Computed values

GGA-PBEsol predicts that CdGa2O6Zn2 in R3m has a formation energy of -1.6 eV per atom.
r²SCAN predicts that O6Pb2TiZr in P4mm has a formation energy of -2.7 eV per atom.
PBE+D3(BJ) gives InGaP2 in P3m1 a formation energy of -0.3 eV per atom.
GGA-PBE gives GaN2Sc in P3m1 (remark: doubtful: it includes the strain energy of another functional's geometry) a formation energy of -1.2 eV per atom.
GGA-PBE gives CFe2IrTa3 in Fd-3m a formation energy of -0.4 eV per atom.
LDA gives BN2Ru in P-6m2 (remark: doubtful: it relaxed to a cell whose proportions differ from the given one's by over 8%) a formation energy of 0.4 eV per atom.
PBE+U gives Li3Mn8O16 in P-4m2 a formation energy of -2.0 eV per atom.
PET-OMat-S (machine-learned potential) predicts that La2PdZn in P4/mmm has a formation energy of -0.5 eV per atom.
RPBE gives KO6ScTi2 in Amm2 (remark: doubtful: it includes the strain energy of another functional's geometry) a formation energy of -2.7 eV per atom.
GGA-PBEsol gives FeNbO6Pb2 in Pmm2 (remark: doubtful: it includes the strain energy of another functional's geometry) a formation energy of -1.8 eV per atom.
rVV10 gives PbS2Sb2Te2 in R-3m a formation energy of -0.4 eV per atom.
r²SCAN predicts that HfSi3C2Ge2 in Pmm2 (remark: doubtful: it includes the strain energy of another functional's geometry) has a formation energy of 0.2 eV per atom.